DFT results

ordered Ge1.5Si1.5N4 (R3), -1.5% uniaxial strain along [0001] by DFT (PBEsol) => mean electron effective mass 0.37 electron masses
ordered Cs0.5Rb1.5PdH4 (P-4), at 4 GPa by DFT (r2SCAN) => mean electron effective mass 1.04 electron masses
C6H8As2 (P21/c) by r2SCAN+D3(BJ) => mean electron effective mass 0.43 electron masses
C10H24Cu2N4O8 (P-1), at 2 GPa by LDA+U (remark: not the ground state; doubtful) => mean electron effective mass 4.25 electron masses
ordered Mg0.5Cd0.25Zn0.25S (Cm), at 1.5 GPa by DFT (r2SCAN) => mean electron effective mass 0.22 electron masses
C6H4S4 (P21/c), at 4.5 GPa by mTASK => mean electron effective mass 0.91 electron masses
C4HN5 (P21/c), +0.5% uniaxial strain along [100] by rVV10 => mean electron effective mass 2.47 electron masses
hexagonal tungsten trioxide (P6/mmm), +1.12% shear strain between [1-100] and [0001] by DFT (PBEsol) => mean electron effective mass 0.24 electron masses [measured: unstrained WO3 (P21/c): electron mass 0.9 m_e (298 K, approximate value)]